Calculated properties

formula	symmetry	functional	result
monoclinic Hf2NiSi2	C2/m	r2SCAN	stiffness matrix element C46 13.4 GPa
hexagonal TmNiIn	P-62m	r2SCAN	stiffness matrix element C11 136 GPa; stiffness matrix element C12 81.2 GPa; stiffness matrix element C13 85.7 GPa; stiffness matrix element C33 115 GPa; stiffness matrix element C44 59.7 GPa
monoclinic La3Pt4Ga2	C2/m	r2SCAN	stiffness matrix element C44 13.0 GPa; stiffness matrix element C55 28.9 GPa; stiffness matrix element C66 24.1 GPa; stiffness matrix element C15 -6.8 GPa; stiffness matrix element C25 -13.0 GPa; stiffness matrix element C35 -1.7 GPa
monoclinic BaAgAuSnSe4	C2	r²SCAN+rVV10	stiffness matrix element C46 -3.2 GPa